Simulation summary

| Formula | Symmetry | Case | Theory | Remark | Result |
|---|---|---|---|---|---|
| Ag2CuTaTe4 | #111 | - | GGA-PBEsol | - | calculated band gap 1.08 eV |
| Sr2ZnTe2F2 | P-4m2 | +3.6% biaxial strain in the (100) plane | GGA-PBEsol | doubtful | static dielectric constant 14.6 |
| NiPdZr4 | #123 | - | r²SCAN | - | lowest optical phonon at the zone centre (negative if imaginary) 66.02 cm⁻¹ |
| CsKLiTe4V | #82 | - | HSE | - | volume 39.5 Å³/atom |